PBEsol ΔSCF on r2SCAN+rVV10 geometries run on aminated monoclinic HfO2(001), with 3.8 bridging NH2 and 3.8 bridging OH per nm², surface Hf atom (bonded to 5 O and N, and to O of the adsorbate; 1.2 Å below the adsorbate-free surface's top heavy atom) beside intact adsorbed acetylacetone (enol), coverage 0.95 per nm² (remark: its lab check passed, but had no case like this; the surface is metastable, as it has a lower form; its calibration, in a metal, may not carry over; at best metastable, as a reacted form is lower; less sure for a transition metal in a compound) finished: BE(Hf 4f7/2) relative to E_vac of the surface prior to adsorption (single-line experimental calibration) = 20.38 eV